Computed values

Calculations on the elementary step CH2CHCH2* → CH2CCH2* + H* on δ-phase Ni2Si(100) in the b < a < c axis setting (Ni termination) with Cl pre-adsorbed at 1.9 per nm² (A = 1.05 nm²) with rev-vdW-DF2 (remark: this method missed its lab check on clean surfaces' barriers; the layer rearranges into a higher form than its reference, and a lower one may exist) yield an ETS − E(separately adsorbed products) of 0.25 eV.
Calculations on CH3OH* → CH3O* + H* on Mo(110) precovered with 10.7 O/nm² (A = 1.12 nm²) with RPBE//rev-vdW-DF2 (remark: the layer rearranges into a lower form than its reference; the layer has a lower arrangement that the search missed) yield an ETS − E(separately adsorbed products) of 1.82 eV.
With RPBE//rev-vdW-DF2, we obtain for Cl loss from adsorbed NiCl2 to give NiCl* and Cl* on the Ni/Si termination of NiSi(111) after preadsorption of 5.2 I atoms nm⁻² (A = 1.16 nm²) (remark: the layer rearranges into a higher form than its reference, and a lower one may exist; the barrier may be too high, as the path starts above the reactants' lowest state; the saddle has no imaginary mode on a rigid slab; the saddle is mainly another motion than the bond's breaking) an ETS − E(separately adsorbed products) of 1.02 eV.
Calculations on the reaction Si3H8* → SiH3SiHSiH3* + H* on Si-terminated IrSi(011) (axes b < a < c) precovered with 4.4 PF3 per nm² (A = 1.57 nm²) with optB88-vdW//rev-vdW-DF2 (remark: the same calculation in rev-vdW-DF2 missed its lab check on clean surfaces' barriers; an adsorbate has partly split) yield an ETS − E(separately adsorbed products) of 1.83 eV.
With rev-vdW-DF2, we obtain for the reaction Ta(N(CH3)2)2* → Ta(N(CH3)2)* + N(CH3)2* on Al-terminated Al3Ta(110) precovered with 17.2 Al per nm² (A = 1.4 nm²) (remark: this method missed its lab check on clean surfaces' barriers; the surface itself rearranges; an adsorbed state may be short-lived; a lower path, on which other bonds change too, may exist) an ETS − E(separately adsorbed products) of 1.05 eV.
With optB88-vdW//rev-vdW-DF2, we obtain for the elementary step SiH3Cl* → SiH3* + Cl* on the Si termination of tetragonal MoSi2(112) at 6.5 nm⁻² Br precoverage (A = 1.24 nm²) (remark: the same calculation in rev-vdW-DF2 missed its lab check on clean surfaces' barriers; the surface itself rearranges; the layer rearranges into a higher form than its reference, and a lower one may exist; the layer has a lower arrangement that the search missed; the barrier may be too high, as the path starts above the reactants' lowest state) an ETS − E(separately adsorbed products) of 1.99 eV.
Calculations on the reaction Si2H6* + F* → SiH3SiH2* + HF* on Ru/Si-terminated CsCl-type RuSi(110) precovered with 12.3 F per nm² (A = 0.97 nm²) with optB88-vdW//rev-vdW-DF2 (remark: the same calculation in rev-vdW-DF2 missed its lab check on clean surfaces' barriers; the surface itself rearranges; the layer rearranges into a lower form than its reference; a pose with a barely broken bond is lower; an adsorbate has partly split; an adsorbed state may be short-lived; the layer has a lower arrangement that the search missed; may include a further rebuilding of the surface; only an estimate, as no saddle converged) yield an ETS − E(separately adsorbed products) of 0.99 eV.
Calculations on the dissociation of adsorbed HCHO to adsorbed HCO and H on Ru(0001) with 2.5 preadsorbed acetylacetonate ligands per nm² (1.59 nm² cell, acac: acetylacetonate) with r²SCAN+rVV10//rev-vdW-DF2 (remark: the same calculation in rev-vdW-DF2 missed its lab check on clean surfaces' barriers; an adsorbed state may be short-lived) yield an ETS − E(separately adsorbed products) of 0.90 eV.
With rev-vdW-DF2, we obtain for the reaction Al(CH3)* → Al* + CH3* on Al-terminated Al3Ti(110) precovered with 5.7 Al(CH3) per nm² (A = 1.4 nm²) (remark: this method missed its lab check on clean surfaces' barriers; the layer rearranges into a lower form than its reference; the layer has a lower arrangement that the search missed; the barrier may be too high, as the path starts above the reactants' lowest state; the saddle has no imaginary mode on a rigid slab; the search may have missed a lower arrangement of the layer) an ETS − E(separately adsorbed products) of 0.69 eV.
Calculations on the reaction AlH(CH3)2* → Al(CH3)2* + H* on Al/Sc-terminated Al3Sc(111) precovered with 8.6 Cl per nm² (1.16 nm² cell) with rev-vdW-DF2 (remark: this method missed its lab check on clean surfaces' barriers; the layer rearranges into a higher form than its reference, and a lower one may exist; the saddle has no imaginary mode on a rigid slab) yield an ETS − E(separately adsorbed products) of 0.37 eV.
With r²SCAN+rVV10//rev-vdW-DF2, we obtain for SiH2I2(ads) → SiHI2(ads) + H(ads) on Si-terminated PtSi(011), axes b < a < c, at an Pt precoverage of 17.7 nm⁻² (A = 1.58 nm²) (remark: the same calculation in rev-vdW-DF2 missed its lab check on clean surfaces' barriers; a pose with a barely broken bond is lower; an adsorbed state may be short-lived; the saddle is mainly another motion than the bond's breaking) an ETS − E(separately adsorbed products) of 1.32 eV.
Calculations on the reaction SiH4* + F* → SiH3* + HF* on Ir(211) precovered with 12.8 F per nm² (1.09 nm² cell) with RPBE//rev-vdW-DF2 (remark: the layer rearranges into a higher form than its reference, and a lower one may exist; an adsorbed state may be short-lived; a pose with a barely broken bond is lower; the products may have a lower form, or attract) yield an ETS − E(separately adsorbed products) of 1.79 eV.
Calculations on the reaction Al(CH3)* → Al* + CH3* on Al/Ir-terminated IrAl(110) precovered with 9.8 Al per nm² (1.02 nm² cell) with RPBE//rev-vdW-DF2 (remark: the search may have missed a lower arrangement of the layer) yield an ETS − E(separately adsorbed products) of 0.70 eV and a change in transition-state energy from the clean surface, with both energies relative to the gas of -0.48 eV.
Calculations on SiH3CH3(a) → CH3(a) + SiH3(a) on Si-terminated NbSi2(10-12) with 3.9 adsorbed N(CH3)2 per nm² (A = 1.53 nm²) with rev-vdW-DF2 (remark: this method missed its lab check on clean surfaces' barriers; the surface itself rearranges; the layer rearranges into a higher form than its reference, and a lower one may exist) yield an ETS − E(separately adsorbed products) of 2.17 eV and a TS energy vs. gas-phase reactant of 1.75 eV.
Calculations on the reaction SiH2I2* → SiHI2* + H* on Si-terminated TaSi2(10-12) precovered with 7.9 CH3O per nm² (1.53 nm² cell) with r²SCAN+rVV10//rev-vdW-DF2 (remark: the same calculation in rev-vdW-DF2 missed its lab check on clean surfaces' barriers; the surface itself rearranges; the layer rearranges into a lower form than its reference; the layer has a lower arrangement that the search missed; counts from the reactant's rearranged layer; the top may be too high, as its layer is in a higher form than the reactant's; the search may have missed a lower arrangement of the layer; may include a further rebuilding of the surface) yield an ETS − E(separately adsorbed products) of 1.80 eV.
With r²SCAN+rVV10//rev-vdW-DF2, we obtain for H2(ad) → 2 H(ad) on Rh(211) (EtCp precoverage: 2.2 nm⁻²) (A = 1.78 nm²) (remark: the same calculation in rev-vdW-DF2 missed its lab check on clean surfaces' barriers; the layer rearranges into a higher form than its reference, and a lower one may exist; the search may have missed a lower arrangement of the layer; the slab's lower magnetic state isn't used; the top lies below the separated reactants or products) an ETS − E(separately adsorbed products) of 1.00 eV and a TS energy vs. gas-phase reactant of -0.20 eV.